molybdenum thermal ALD on the Mo(110) surface by alternating MoCl<sub>5</sub> and SiH(CH<sub>3</sub>)<sub>3</sub> pulses, doses: 10 Pa for 2 s then 100 Pa for 10 s, with 5 s purges / a mean-field microkinetic model on RPBE//rev-vdW-DF2 (worse than guessing on published processes) (remark: this model missed its lab check; saturation is unsure, as dense layers rebuild the surface; no growth of Mo; that may be false, as this functional puts deposition too far uphill) / net growth per cycle (GPC) of Mo at 300 °C: 0.00 atoms/nm²
MoSi<sub>2</sub> thermal ALD with alternating MoF<sub>5</sub> and SiH<sub>3</sub>CH<sub>3</sub> pulses, MoF<sub>5</sub> first, on Si-terminated tetragonal MoSi<sub>2</sub>(112), doses: 10 Pa for 2 s then 100 Pa for 10 s, with 5 s purges / a mean-field microkinetic model on r2SCAN+rVV10//rev-vdW-DF2 (worse than guessing on published processes) (remark: this model missed its lab check; growth from the precursor alone may be false; saturation is unsure, as dense layers rebuild the surface; self-limited growth, off the film's composition; growth that counts as self-limited may still rise with the dose) / net growth per cycle (GPC) of Mo at 300 °C: 3.2 atoms/nm² / net growth per cycle (GPC) of Si at 300 °C: 2.1 atoms/nm²
thermal atomic layer deposition of Mo<sub>3</sub>Si from MoCl<sub>4</sub> followed by SiH<sub>2</sub>I<sub>2</sub> on the Si-terminated Mo<sub>3</sub>Si(110) surface, doses: 10 Pa for 2 s then 100 Pa for 10 s, with 5 s purges / a mean-field microkinetic model on RPBE//rev-vdW-DF2 (worse than guessing on published processes) (remark: this model missed its lab check; some by-products' volatility is assumed; no growth of Mo3Si; that may be false, as this functional puts deposition too far uphill) / net growth per cycle (GPC) of Mo at 100 °C: 0.056 atoms/nm² / net growth per cycle (GPC) of Si at 100 °C: 0.11 atoms/nm²